transition-state theory on HSE06-D3(BJ)//r2SCAN+rVV10 predicts that the reaction O-H* + Hf(NMe2)4 → O-Hf(NMe2)3* + HNMe2 (first ligand exchange) on amorphous InGaZnO4 surface bearing 6.9 OH groups per nm² (surface cell area 1.16 nm²) (remark: r2SCAN+rVV10 missed its lab check on barriers; a barrierless path may exist; a higher saddle may lie on the way; a lower path may exist; a more strongly bound state lies off this path; one patch of a glass that a learned potential made) has a log10 of the rate constant of crossing the barrier in s⁻¹ (from the adsorbed state, 100 °C) of 7.4, a log10 of the rate constant of crossing the barrier in s⁻¹ (from the adsorbed state, 200 °C) of 8.5, a log10 of the rate constant of crossing the barrier in s⁻¹ (from the adsorbed state, 300 °C) of 9.2 and a log10 of the rate constant of crossing the barrier in s⁻¹ (from the adsorbed state, 400 °C) of 9.7.

ωB97X-D3(BJ) gives gaseous InHCl2 (name: dichlorohydridoindium) a Hirshfeld charge on the In atom of 0.61 e, a Hirshfeld charge on the H atom of -0.09 e and a Hirshfeld charge on each Cl atom of -0.26 e.